Simulation summary

crystal, symmetry, system, functional, remark, ³¹P isotropic hyperfine interaction a_iso [MHz], "anisotropic part of the ³¹P hyperfine tensor, (A∥ − a_iso)/2 [MHz]"
zinc-blende GaP, F-43m, "W on Ga's site, charge +1, spin 1, about Td symmetry, nucleus: P with 1 W at 2.36 Å and 3 Ga at 2.40 Å, 2.36 Å from the atom with the most spin, mean of 4 alike", PBEsol on HSE06 geometries, the isotropic part lacks core polarization; in a test radical the isotropic part was over 25% off the all-electron value, -33.5, -3.14
tetragonal hafnium silicate (HfSiO4), #141, "P–N defect pair (P_{Si}–N_{O}), charge -1, spin 1/2, about C1 symmetry, nucleus: P with 3 O at 1.55 to 1.58 Å and 1 N at 1.56 Å, part of the defect, 3.65 Å from the atom with the most spin", PBEsol on HSE06 geometries, this charge is never the stable one; not a gapped ground state in this method; the isotropic part lacks core polarization; in a test radical the isotropic part was over 25% off the all-electron value, 6.82, 4.48
indium phosphide (InP), -, "H–N defect pair (H_{i}–N_{P}), charge 0, spin 1/2, about C3v symmetry, nucleus: P with 4 In at 2.56 to 2.57 Å, 8.77 Å from the atom with the most spin, mean of 6 alike", PBEsol on HSE06 geometries, the isotropic part lacks core polarization; in a test radical the isotropic part was over 25% off the all-electron value, 10.7, 0.78
alpha-quartz germania, #152, "P–Hf defect pair (P_{Ge}–Hf_{Ge}), charge 0, spin 1/2, about C1 symmetry, nucleus: P with 4 O at 1.53 to 1.56 Å, part of the defect, 3.55 Å from the atom with the most spin", r²SCAN on HSE06 geometries, this charge is never the stable one; the isotropic part lacks core polarization, -4.84, 1.54